First-principles data

r²SCAN+rVV10 gives TeSe [P1] a mass density of 5.66 g/cc, a decomposition energy ΔE_d (compound minus competing phases) of 2 meV/atom and an E_coh per atom of 2.60 eV atom⁻¹. DFT (r2SCAN) gives Ga2Pt2Lu [I4/mmm] a net magnetic moment μ of 0.00 μB per atom. r²SCAN+rVV10 predicts that K2AuNbO4 [Amm2] has a static dielectric constant κ of 49.5. r²SCAN+rVV10 predicts that NbO2Br2 [P-1] has a net magnetic moment μ of 0.00 μB per atom.